Simulation summary

* Co2LiO4 [Imma, #74]: PET-OMat-S (machine-learned potential) volume 9.4 Å³ per atom